Simulation summary

At the DFT (r2SCAN) level, W6RuC7 (P-6m2) (face: (0 0 1)) shows a relative area of the {001} form in the equilibrium morphology of 17 %.